MACE-MPA-0 (machine-learned potential) gives a (100)-oriented Ta₃WN₄ surface in Imm2 (4.4 Å thick layer) a specific surface energy of 2.38 J m⁻². DFT (LDA) gives a neutral Ru vacancy (next to 8 Al and 2 Co) in Ru2CoCuAl8 in P4/mmm (24-atom cell, from the pure elements) (remark: doubtful: it includes the strain energy of another functional's geometry) an E_form of 2.70 eV. DFT-PBEsol gives the point defect Mo_Fe (site 3 of 3) in Fe₇Ru in P6̄m2 (1/21 substitution) (remark: doubtful) a DOS near EF (about ±0.4 eV) of 1.214 states/eV per atom. DFT-PBE gives Bi₂RuFeO₆ in R3 (remark: not the ground state) a DOS near EF (about ±0.4 eV) of 0.700 states/eV per atom, a spin polarisation in the vicinity of the Fermi level of 1.00 % and a max. atomic spin moment ms of 3.453 μ_B. MEAM (force field) gives a (110)-oriented FeCo₃ surface in P4/mmm (5.3 Å thick layer) a specific surface energy of 2.28 J m⁻². DFT-PBEsol predicts that scheelite-type lead molybdenum oxide has an a of 5.423 Å, a c of 11.96 Å, a ρ of 6.934 g/cm^3, an average nearest-neighbour interatomic distance of 1.914 Å and a separation of the closest pair of atoms of 1.779 Å. Measurements on it find a = 5.435, c = 12.11 Å (wulfenite) and a density of 6.92 g/cm³ (scheelite). DFT-PBEsol gives a (001)-oriented nickel monohydride surface in Fm3̄m (5.6 Å thick layer) (remark: doubtful) a DOS near EF (about ±0.2 eV) of 0.592 states/eV per atom. DFT-r2SCAN predicts that tetragonal lanthanum carbide has a DOS near EF (about ±0.4 eV) of 0.325 states/eV per atom. DFT-PBE gives Ga substituting for Al (10-fold site) in CaCoAuAl9 in P-6m2 (1 in 18) (remark: doubtful: it includes the strain energy of another functional's geometry) an energy of substitution of 0.15 eV. DFT-PBEsol gives a (112̄0)-oriented AuCuSn₂ surface in P3̄m1 (8.5 Å thick layer) an average nearest-neighbour interatomic distance of 2.647 Å, a geometric slab thickness excluding atomic radii of 6.371 Å and a separation of the closest pair of atoms of 2.616 Å. PW91 predicts that the point defect V_Si (q = 0) in hexagonal chromium disilicide (27-atom supercell) (remark: doubtful: the moment doesn't fit the electron count, so bands are partly filled on this k-mesh) has a net spin magnetic moment per cell of 2.576 μ_B and a max. atomic spin moment ms of 0.619 μ_B. DFT-PBE predicts that a (010)-oriented PbSnTe₂ surface in C2/m (4.6 Å thick layer) has an average nearest-neighbour interatomic distance of 3.004 Å, a geometric slab thickness excluding atomic radii of 2.369 Å and a separation of the closest pair of atoms of 2.967 Å.